Calculated properties

Calculations on Ba2YInTe5 in Cmc2_1 (temperature: 800) with Boltzmann equation in the hybrid HSE06 yield a mean width of the phonons, as a share of their frequency, at 800 K by the Boltzmann equation in HSE06 of 7.50 %.